## intermetallic Np2Rh3Pt3 [Pmmm, No. 47]
r²SCAN results
DOS at the Fermi level (SOC included): 1.06 per eV per atom

## intermetallic La2PdAu4Ga3 [P-4m2, No. 115]
r²SCAN results
DOS at the Fermi level (SOC included): 0.53 per eV per atom

## intermetallic LaIr2Sn2 [P4/nmm, No. 129]
r²SCAN results
DOS at the Fermi level (SOC included): 0.54 per eV per atom

## intermetallic FeIr2 [Cmcm, No. 63]
r²SCAN results
DOS at the Fermi level (SOC included): 0.83 per eV per atom
cohesive energy including spin-orbit coupling: 5.89 eV/atom

## Rb2Pu3IrO12 (rubidium plutonium iridium oxide) [C2, No. 5]
r²SCAN results
DOS at the Fermi level (SOC included): 0.14 per eV per atom

## Ba4MnSb4 [P42/nmc]
r2SCAN+rVV10 results
DOS at the Fermi level (SOC included): 0.61 per eV per atom

## Cu2MnTe3 (copper manganese telluride) [P21/m, No. 11]
r2SCAN+rVV10 results
DOS at the Fermi level (SOC included): 0.37 per eV per atom

## intermetallic W4FeIr5 [P4/mmm, No. 123]
r²SCAN results
DOS at the Fermi level (SOC included): 0.45 per eV per atom
cohesive energy including spin-orbit coupling: 6.95 eV/atom